| formula | symmetry | system | theory | remark | ¹⁷O principal hyperfine coupling constant (smallest in magnitude) [MHz] | principal component of A(¹⁷O) with the second-largest magnitude [MHz] | oxygen-17 hyperfine interaction tensor eigenvalue farthest from zero [MHz] | core-polarisation term of the isotropic ¹⁷O HFCC [MHz] |
|---|---|---|---|---|---|---|---|---|
| cubic indium(III) oxide | - | substitutional N on the O site adjacent to substitutional N on the O site, charge +1, spin 1/2, about C2 symmetry, nucleus: O with 4 In at 2.12 to 2.27 Å, 3.28 Å from the atom with the most spin, mean of 2 alike | DFT-HSE06 | - | -7.00 | -7.16 | -15.2 | 2.02 |
| monoclinic hafnia | - | Ru interstitial, charge +1, spin 1/2, about Ci symmetry, nucleus: O with 4 Hf at 2.15 to 2.28 Å, 2.67 Å from the atom with the most spin, mean of 2 alike | DFT-HSE06 | - | -35.5 | -35.7 | -59.3 | 5.93 |
| α-Al2O3 | R-3c | vacancy of Al next to interstitial H, charge 0, spin 1, about C1 symmetry, nucleus: O with 4 Al at 1.86 to 2.05 Å, 4.7 Å from the atom with the most spin | DFT-HSE06 | the ground state is unsure | -3.36 | -3.46 | -40.0 | 9.99 |
| α-quartz silicon dioxide | P3_221, #154 | H interstitial adjacent to the O self-interstitial, charge 0, spin 1/2, about C1 symmetry, nucleus: O with 2 Si at 1.64 to 1.68 Å, 2.08 Å from the atom with the most spin | DFT-HSE06 | - | 14.2 | 14.7 | -119 | 37.5 |
| monoclinic gallium(III) oxide | - | substitutional Cu on the Ga site, charge -1, spin 1/2, on the Ga site with 6 O at a mean 2.00 Å, about C1 symmetry, nucleus: O with 3 Ga at 1.84 to 2.02 Å and 1 Cu at 2.21 Å, 2.21 Å from the atom with the most spin | DFT-HSE06 | - | -6.94 | -7.00 | -19.5 | 2.83 |
| IGZO | P2/m, #10 | zinc divacancy, Ga and Zn ordered in rows, charge -1, spin 1/2, about C1 symmetry, nucleus: O with 1 O at 1.31 Å and 1 In at 2.27 Å, part of the defect and with the most spin | DFT-HSE06 | - | 40.4 | 44.7 | -221 | 72.7 |
| silicon | - | Au substitutional adjacent to the O interstitial, charge 0, spin 1/2, about Cs symmetry, nucleus: O with 2 Si at 1.62 to 1.63 Å, part of the defect, 3.79 Å from the atom with the most spin | DFT-HSE06 | - | 0.99 | 1.02 | 1.25 | 0.02 |
| zinc(II) oxide | - | oxygen–zinc divacancy, charge +2, spin 1, about Cs symmetry, nucleus: O with 4 Zn at 1.95 to 1.98 Å, 3.04 Å from the atom with the most spin, mean of 2 alike, the lower in isotropic coupling's size of 2 such | DFT-HSE06 | - | 0.97 | 1.02 | -7.55 | 2.37 |